First-principles data

| compound | space group | system | theory | remark | on-site force constant along the stiffest axis (all other atoms fixed) [eV/Å²] | on-site IFC (intermediate axis, other atoms fixed) [eV/Å²] | on-site IFC (softest axis, other atoms fixed) [eV/Å²] |
|---|---|---|---|---|---|---|---|
| monoclinic HfO2 | - | O–O complex (O(i)–O(i)), charge +1, at a 3-fold site of O, C1 symmetry, atom: the defect's O with the longer distance to its nearest O, with 1 O and 3 Hf as neighbours | r2SCAN | - | 27.8 | 12.3 | 4.85 |
| diamond cubic Si | Fd-3m | Bi–Cl complex (Bi(Si)–Cl(i)), charge 0, C1 but nearly Cs symmetry, atom: the defect's Cl, with 1 Si and 1 Bi as neighbours | r2SCAN | may depend on the cell's size and k-points | 19.0 | 3.44 | 0.61 |
| 4H-SiC | P63mc | C–N complex (CSi–NC), 4H polytype, charge +1, Cs symmetry, atom: the defect's C, with 3 C as neighbours | r2SCAN | - | 30.3 | 29.9 | 18.5 |
| β-Si3N4 | - | C–H complex (C(Si)–H(i)), charge +1, C1 symmetry, atom: the defect's C, with 3 N as neighbours | r2SCAN | - | 53.2 | 45.6 | 19.5 |
| α-quartz SiO2 | P3221 | C on O's site next to C on Si's site, charge 0, C1 symmetry, atom: the defect's C nearest to C, with 1 C, 1 O and 1 Si as neighbours | r2SCAN | - | 62.7 | 41.2 | 9.02 |